Computed values

We ran LDA on Hg₂ZnCd₃S₂Se₄ (space group P1, #1) (remark: doubtful: it includes the strain energy of another functional's geometry) and found that its energy of mixing from HgZn2SSe2 and HgCd2SSe2 in the Cm structure is 2.625 meV/atom.